Formula, Space group, Functional, Electron Fröhlich parameter α_e, Polaron binding energy for electrons [meV], Average longitudinal optical (LO) phonon energy [meV]
AgBiW₂O₈, #82, DFT-r2SCAN, 4.62, 187, 38